Computed values

According to rev-vdW-DF2, the reaction Ir(cyclo[CCHCHCHCH])* → Ir* + cyclo[CCHCHCHCH]* on Ir(100) (remark: this method missed its lab check; an adsorbate's ring lies on the surface, and has nearly left its metal) has an activation barrier from the adsorbed reactant of 0.52 eV.
At the rev-vdW-DF2 level, the reaction Ru(Me-amd)2(CO)2* → Ru(CH3NC(CH3)NCH2)(Me-amd)(CO)2* + H* on Ru(0001) precovered with 23.9 B per nm² (1.59 nm² cell, Me-amd: N,N'-dimethylacetamidinate) (remark: this method missed its lab check on clean surfaces' barriers; the surface itself rearranges; the saddle has no imaginary mode on a rigid slab; the search may have missed a lower arrangement of the layer) shows an activation barrier from the adsorbed reactant of 0.81 eV.
At the optB88-vdW//rev-vdW-DF2 level, the reaction Mo(CH2CHCH2)Cp(CO)2* → MoCp(CO)2* + CH2CHCH2* on Mo(321) precovered with 10.8 H per nm² (1.67 nm² surface supercell) (remark: the same calculation in rev-vdW-DF2 missed its lab check on clean surfaces' barriers; an adsorbate's ring lies on the surface, and has nearly left its metal) shows an activation barrier from the adsorbed reactant of 0.38 eV.
According to optB88-vdW//rev-vdW-DF2, the reaction RhCp(CO)2* → RhCp(CO)* + CO* on Rh(211) (remark: the same calculation in rev-vdW-DF2 missed its lab check; a bond is so stretched that an adsorbate may be little more than its pieces; the path may not begin at the reactant's pose; it probably has a faster way to split) has an activation barrier from the adsorbed reactant of 0.16 eV.